Simulation summary

## Fe3NiO (space group Pm-3m)
DFT (PBEsol) results
largest spin moment on one atom: 2.189 μB

## Sr3CrMnO7 (space group Aea2)
DFT (r2SCAN) results
largest spin moment on one atom: 2.770 μB